Relaxed structures from a DFT study of a Si dangling bond (backed by three Si, a centre of the Pb family) near the interface of SiO2 on Si(001) (model 2)

They can include metastable forms and reference structures, such as a clean host or a free molecule. Learned potentials proposed many of the starting structures, and made any amorphous part.

A reaction's end (H6O84Si167, charge -1, net moment 1 μB), relaxed in r2SCAN:
257
Lattice="12.1738 0 0 0 12.1738 0 0.0833 -0.0539 29.9199" pbc="T T T"
H 12.096 8.174 0.046
Si 9.057 6.95 0.224
Si 7.022 10.752 0.539
Si 4.083 5.242 0.676
O 7.843 7.946 0.65
Si 0.928 0.411 0.815
O 8.573 5.581 0.938
H 3.516 1.233 1.094
Si 10.05 3.012 1.084
O 3.834 6.794 1.053
Si 11.153 7.753 1.097
O 2.037 11.422 1.133
Si 4.902 1.757 1.217
Si 0.01 4.096 1.222
Si 10.905 11.643 1.248
Si 7.307 8.846 1.938
O 2.974 9.099 1.872
Si 6.136 0.051 2.212
Si 8.723 4.586 2.235
Si 1.126 2.332 2.294
Si 4.724 3.752 2.371
Si 3.527 7.651 2.413
Si 2.503 10.562 2.448
Si 9.91 1.149 2.468
Si 12.047 6.066 2.465
Si 10.984 9.658 2.46
Si 6.728 4.265 3.531
Si 5.579 7.998 3.496
Si 7.923 0.656 3.628
Si 9.023 9.185 3.614
Si 4.343 11.492 3.611
Si 2.949 2.995 3.681
Si 1.79 6.672 3.705
Si 10.263 5.454 3.817
Si 0.629 10.219 3.823
Si 11.636 1.807 3.867
Si 6.119 6.122 4.885
Si 3.67 1.156 4.974
Si 7.299 2.47 4.983
Si 2.386 4.832 5.046
Si 9.636 7.346 5.04
Si 4.932 9.707 5.009
Si 8.486 10.989 5.012
Si 0.041 12.102 5.125
Si 10.962 3.65 5.153
Si 1.214 8.427 5.165
Si 5.481 1.821 6.346
Si 4.286 5.474 6.3
Si 1.887 0.555 6.415
Si 9.103 3.023 6.419
Si 7.851 6.694 6.392
Si 11.497 7.878 6.432
Si 3.098 9.088 6.397
Si 6.699 10.352 6.398
Si 10.329 11.53 6.401
Si 0.611 4.261 6.48
Si 6.092 0.003 7.733
Si 4.877 3.654 7.709
Si 3.676 7.263 7.739
Si 9.732 1.186 7.754
Si 1.246 2.39 7.766
Si 8.496 4.864 7.751
Si 12.142 6.08 7.811
Si 7.278 8.521 7.757
Si 10.936 9.719 7.775
Si 2.477 10.912 7.77
Si 7.917 0.572 9.104
Si 11.578 1.768 9.111
Si 3.066 3.028 9.11
Si 6.685 4.239 9.116
Si 10.316 5.447 9.141
Si 1.834 6.704 9.117
Si 5.465 7.906 9.124
Si 9.107 9.106 9.116
Si 0.618 10.323 9.111
Si 4.288 11.562 9.115
Si 3.666 1.195 10.485
Si 7.285 2.38 10.457
Si 10.942 3.59 10.457
Si 2.445 4.864 10.452
Si 6.098 6.087 10.47
Si 9.725 7.298 10.481
Si 1.226 8.524 10.5
Si 4.871 9.744 10.481
Si 8.525 10.934 10.479
Si 12.192 12.125 10.504
Si 9.116 2.947 11.804
Si 0.602 4.236 11.779
Si 4.277 5.465 11.813
Si 7.912 6.714 11.847
Si 11.543 7.919 11.841
Si 6.698 10.357 11.831
Si 1.859 0.552 11.865
Si 5.485 1.781 11.859
Si 3.046 9.173 11.854
Si 10.358 11.493 11.857
Si 1.25 2.43 13.128
Si 8.504 4.806 13.089
Si 12.127 6.055 13.123
Si 3.693 7.321 13.132
Si 9.711 1.124 13.199
Si 4.902 3.64 13.178
Si 7.354 8.589 13.206
Si 10.979 9.704 13.296
Si 2.437 10.93 13.335
Si 6.035 12.113 13.254
Si 11.603 1.77 14.436
Si 1.809 6.721 14.374
Si 3.081 3.004 14.502
Si 6.743 4.247 14.528
Si 10.277 5.409 14.461
Si 5.521 7.95 14.501
Si 7.873 0.507 14.588
Si 9.143 9.152 14.686
Si 0.596 10.333 14.735
Si 4.266 11.497 14.743
Si 2.559 4.959 15.682
Si 10.956 3.565 15.771
Si 6.363 6.194 15.8
Si 7.38 2.417 15.857
Si 9.409 7.104 15.857
Si 1.172 8.348 15.949
Si 12.201 0.129 15.994
Si 3.601 1.243 15.979
Si 4.861 9.566 16.101
Si 8.505 10.973 16.139
O 7.876 6.644 16.43
Si 0.604 4.479 16.899
Si 4.232 6.037 17.012
Si 11.497 7.293 17.098
Si 10.133 0.253 17.218
Si 5.521 1.951 17.181
Si 9.341 2.566 17.183
Si 3.215 8.224 17.271
Si 1.978 0.203 17.36
Si 6.762 9.949 17.516
O 12.127 5.849 17.562
O 5.276 3.296 18.074
O 5.993 0.833 18.26
H 1.566 1.658 18.286
O 11.36 8.085 18.508
Si 1.422 3.207 18.648
O 9.135 3.339 18.651
Si 4.303 4.426 18.688
O 3.001 8.509 18.884
Si 6.029 11.582 19.002
O 2.897 3.691 19.091
O 9.899 10.153 19.189
Si 7.311 8.398 19.322
O 8.856 7.822 19.389
Si 10.489 11.649 19.381
O 6.27 7.142 19.488
Si 10.258 8.629 19.53
O 4.555 11.304 19.627
O 0.445 3.241 19.923
O 12.057 11.664 19.853
O 4.944 4.938 20.084
Si 8.879 3.2 20.246
O 7.073 11.684 20.246
O 7.862 1.979 20.523
Si 2.937 8.311 20.487
H 7.121 9.208 20.548
O 9.651 0.089 20.632
Si 5.405 6.379 20.642
O 2.344 0.023 20.773
O 1.446 7.861 20.93
Si 8.118 0.46 21.015
O 10.275 2.874 20.994
O 8.229 4.507 20.959
O 4.08 7.258 20.984
O 10.979 8.628 20.968
Si 3.655 11.245 20.957
Si 0.767 12.11 21.141
O 3.21 9.719 21.218
Si 11.853 2.807 21.272
O 0.208 1.347 21.693
Si 12.204 7.884 21.715
O 11.714 6.347 21.829
O 6.329 6.031 21.938
O 4.545 11.704 22.221
Si 7.343 4.807 22.297
O 0.659 11.017 22.302
H 7.945 0.322 22.464
O 12.186 3.814 22.472
O 6.574 3.443 22.745
Si 11.985 5.307 23.023
O 0.139 8.637 23.157
Si 12.229 10.212 23.546
O 8.265 5.229 23.567
O 4.984 1.569 23.734
O 1.16 5.805 23.735
Si 4.6 0.006 23.757
O 10.711 10.737 23.772
Si 6.122 2.646 24.083
O 10.808 5.4 24.109
O 3.144 11.928 24.421
Si 9.417 4.812 24.633
O 5.708 11.389 24.614
O 9.573 3.197 24.722
O 7.355 1.863 24.8
O 8.207 10.653 24.761
O 0.963 10.498 24.864
O 3.257 5.223 25.001
O 5.639 6.341 24.97
O 6.337 8.873 24.958
Si 9.732 11.101 25.009
O 5.495 3.729 25.095
O 9.684 0.547 25.201
Si 1.676 5.411 25.199
Si 6.731 10.392 25.344
Si 8.855 1.927 25.422
Si 4.758 5.091 25.505
Si 2.384 10.986 25.485
O 0.994 3.984 25.606
Si 6.047 7.602 25.895
O 3.306 9.714 25.872
O 9.152 5.454 26.093
O 1.309 6.626 26.209
O 10.309 10.187 26.208
O 2.918 2.469 26.577
O 0.454 1.56 26.808
Si 1.379 2.917 26.773
O 7.36 7.258 26.771
O 4.832 7.906 26.914
O 2.148 11.76 26.881
O 8.781 2.231 27.004
O 6.676 10.543 26.973
O 4.724 5.16 27.12
H 3.624 2.649 27.208
Si 8.255 6.025 27.308
Si 3.722 9.009 27.28
O 12.014 8.505 27.482
Si 1.092 7.44 27.596
Si 11.122 9.878 27.561
Si 0.899 0.236 27.668
O 7.289 4.809 27.789
O 12.002 11.214 27.838
O 2.417 8.32 27.937
O 5.407 2.917 28.085
O 1.113 3.702 28.142
Si 5.752 4.507 28.169
O 5.505 0.298 28.25
O 4.42 10.062 28.304
Si 5.838 10.872 28.355
O 9.272 0.153 28.483
Si 8.875 1.724 28.523
O 9.154 6.583 28.535
O 0.916 6.287 28.736
O 9.994 9.79 28.743
Si 5.856 1.673 29.042
O 1.268 0.747 29.161
O 7.452 1.836 29.274
Si 1.294 4.79 29.304
O 9.877 2.649 29.386
O 5.471 5.128 29.622
Si 9.385 11.095 29.577
O 2.869 4.713 29.739

A reaction's end (H6O84Si167, charge -1, net moment 1 μB), relaxed in r2SCAN:
257
Lattice="12.1738 0 0 0 12.1738 0 0.0833 -0.0539 29.9199" pbc="T T T"
H 12.102 8.174 0.043
Si 9.056 6.947 0.207
Si 7.019 10.75 0.537
O 7.845 7.941 0.648
Si 4.095 5.246 0.664
Si 0.926 0.41 0.814
O 8.579 5.573 0.916
O 3.847 6.798 1.049
H 3.514 1.237 1.089
Si 10.054 3.013 1.081
Si 11.152 7.753 1.088
O 2.036 11.422 1.131
Si 4.9 1.761 1.211
Si 0.016 4.097 1.216
Si 10.903 11.644 1.25
Si 7.309 8.843 1.936
O 2.978 9.101 1.868
Si 6.136 0.055 2.209
Si 8.725 4.591 2.226
Si 1.129 2.334 2.293
Si 4.727 3.758 2.364
Si 3.532 7.653 2.408
Si 2.504 10.564 2.446
Si 9.912 1.154 2.47
Si 12.048 6.068 2.459
Si 10.984 9.656 2.456
Si 6.731 4.272 3.525
Si 5.581 8.002 3.495
Si 7.922 0.661 3.627
Si 9.022 9.187 3.612
Si 4.341 11.498 3.609
Si 2.952 3.001 3.677
Si 1.791 6.677 3.7
Si 10.262 5.46 3.811
Si 0.628 10.221 3.82
Si 11.637 1.813 3.868
Si 6.119 6.126 4.882
Si 3.671 1.163 4.972
Si 7.3 2.478 4.979
Si 2.386 4.837 5.045
Si 9.637 7.35 5.038
Si 4.931 9.713 5.006
Si 8.485 10.993 5.008
Si 0.041 12.106 5.124
Si 10.96 3.658 5.15
Si 1.213 8.431 5.165
Si 5.481 1.829 6.347
Si 4.284 5.481 6.302
Si 1.886 0.562 6.414
Si 9.102 3.032 6.42
Si 7.85 6.7 6.392
Si 11.495 7.884 6.435
Si 3.096 9.094 6.398
Si 6.698 10.359 6.396
Si 10.328 11.537 6.4
Si 0.608 4.268 6.48
Si 6.092 0.01 7.735
Si 4.874 3.66 7.713
Si 3.672 7.269 7.742
Si 9.731 1.194 7.756
Si 1.243 2.396 7.766
Si 8.495 4.872 7.758
Si 12.14 6.087 7.815
Si 7.274 8.528 7.758
Si 10.934 9.727 7.777
Si 2.474 10.919 7.77
Si 7.916 0.579 9.108
Si 11.576 1.776 9.114
Si 3.062 3.036 9.111
Si 6.682 4.248 9.121
Si 10.313 5.458 9.149
Si 1.83 6.713 9.12
Si 5.46 7.916 9.125
Si 9.103 9.117 9.119
Si 0.615 10.332 9.112
Si 4.286 11.569 9.116
Si 3.661 1.202 10.488
Si 7.284 2.386 10.461
Si 10.937 3.597 10.462
Si 2.439 4.871 10.454
Si 6.093 6.098 10.471
Si 9.722 7.314 10.487
Si 1.22 8.535 10.505
Si 4.867 9.754 10.485
Si 8.522 10.943 10.487
Si 12.188 12.132 10.509
Si 9.112 2.958 11.811
Si 0.596 4.247 11.786
Si 4.269 5.479 11.814
Si 7.906 6.728 11.849
Si 6.692 10.365 11.84
Si 1.852 0.561 11.871
Si 5.479 1.789 11.863
Si 11.54 7.938 11.853
Si 3.041 9.183 11.861
Si 10.357 11.5 11.869
Si 1.245 2.437 13.135
Si 8.496 4.822 13.09
Si 12.117 6.068 13.126
Si 3.684 7.332 13.138
Si 9.704 1.132 13.208
Si 4.899 3.656 13.175
Si 7.348 8.598 13.219
Si 10.975 9.717 13.321
Si 2.426 10.941 13.343
Si 6.029 12.123 13.262
Si 11.592 1.792 14.446
Si 1.797 6.734 14.376
Si 3.078 3.033 14.498
Si 6.736 4.266 14.528
Si 10.265 5.426 14.463
Si 5.513 7.953 14.508
Si 7.864 0.515 14.599
Si 9.136 9.158 14.705
Si 4.261 11.496 14.748
Si 0.596 10.341 14.762
Si 2.533 4.974 15.689
Si 10.96 3.596 15.775
Si 6.348 6.2 15.816
Si 7.391 2.441 15.85
Si 9.398 7.105 15.874
Si 12.144 0.139 16.012
Si 3.662 1.278 15.959
Si 1.154 8.344 15.971
Si 4.854 9.564 16.111
Si 8.485 10.98 16.155
O 7.862 6.65 16.445
Si 0.599 4.479 16.944
Si 4.215 6.025 17.025
Si 11.481 7.283 17.127
Si 10.095 0.275 17.245
Si 5.558 1.983 17.195
Si 9.343 2.598 17.181
Si 1.789 0.906 17.34
Si 3.207 8.216 17.283
Si 6.743 9.95 17.538
O 12.12 5.849 17.605
O 5.299 3.318 18.093
H 2.157 11.955 18.237
O 6.026 0.845 18.253
Si 1.447 2.994 18.502
O 11.331 8.078 18.534
O 9.128 3.369 18.646
Si 4.253 4.396 18.695
O 2.994 8.528 18.892
O 2.872 3.606 19.041
Si 6.019 11.601 19.012
O 9.894 10.162 19.181
Si 7.272 8.387 19.344
O 8.828 7.842 19.432
Si 10.48 11.655 19.4
O 6.25 7.111 19.491
Si 10.236 8.641 19.552
O 4.525 11.372 19.616
O 0.458 2.91 19.79
O 12.052 11.672 19.863
O 4.86 4.93 20.1
Si 8.893 3.207 20.242
O 7.056 11.692 20.264
O 7.88 1.98 20.507
Si 2.935 8.331 20.498
Si 5.371 6.36 20.646
H 7.044 9.193 20.567
O 9.641 0.072 20.661
O 2.322 0.031 20.803
O 1.438 7.909 20.947
Si 8.11 0.467 21.026
O 10.3 2.884 20.969
O 8.236 4.502 20.97
O 4.068 7.269 20.994
O 10.966 8.661 20.987
Si 3.65 11.274 20.965
Si 11.885 2.74 21.2
O 3.237 9.74 21.215
Si 0.745 12.096 21.175
Si 12.191 7.902 21.723
O 0.154 1.298 21.78
O 11.711 6.363 21.795
O 6.303 5.999 21.933
O 4.552 11.729 22.22
O 0.126 3.84 22.293
Si 7.334 4.791 22.299
O 0.656 10.96 22.296
H 7.924 0.348 22.475
O 6.581 3.417 22.745
Si 12.009 5.278 22.942
O 0.112 8.614 23.187
O 8.243 5.227 23.575
Si 12.219 10.193 23.562
O 1.15 5.786 23.71
Si 4.591 0.014 23.762
O 4.956 1.581 23.751
O 10.708 10.74 23.781
O 10.812 5.295 24.012
Si 6.11 2.643 24.09
O 3.134 11.916 24.413
Si 9.42 4.787 24.606
O 5.704 11.4 24.615
O 9.542 3.172 24.713
O 7.326 1.847 24.821
O 8.199 10.641 24.755
O 6.315 8.881 24.942
O 0.959 10.486 24.874
O 3.237 5.216 25.002
O 5.605 6.355 24.952
Si 9.72 11.092 25.015
O 5.492 3.746 25.084
O 9.663 0.535 25.217
Si 1.653 5.403 25.182
Si 6.721 10.393 25.339
Si 8.831 1.912 25.432
Si 4.741 5.099 25.497
Si 2.382 10.977 25.487
O 0.974 3.976 25.596
Si 6.045 7.604 25.877
O 3.312 9.709 25.87
O 9.196 5.454 26.067
O 1.283 6.622 26.187
O 10.297 10.174 26.212
O 2.916 2.471 26.552
O 7.38 7.25 26.715
O 0.453 1.555 26.804
Si 1.375 2.913 26.762
O 4.853 7.911 26.925
O 2.149 11.755 26.88
O 8.77 2.231 27.01
O 6.668 10.539 26.968
O 4.722 5.165 27.113
H 3.619 2.645 27.188
Si 8.273 6.024 27.271
Si 3.728 9.003 27.279
O 12.013 8.503 27.48
Si 1.088 7.433 27.581
Si 11.119 9.874 27.562
Si 0.897 0.232 27.665
O 7.294 4.815 27.749
O 11.998 11.211 27.83
O 2.421 8.304 27.919
O 5.421 2.92 28.072
O 1.127 3.697 28.136
O 5.507 0.3 28.246
Si 5.761 4.512 28.151
O 4.414 10.064 28.304
Si 5.835 10.873 28.352
O 9.269 0.149 28.482
Si 8.873 1.72 28.527
O 9.148 6.588 28.514
O 0.916 6.28 28.721
O 9.996 9.787 28.748
Si 5.858 1.677 29.037
O 1.264 0.744 29.158
O 7.452 1.833 29.283
Si 1.302 4.788 29.296
O 9.881 2.645 29.385
O 5.484 5.131 29.606
Si 9.383 11.094 29.579
O 2.878 4.721 29.73
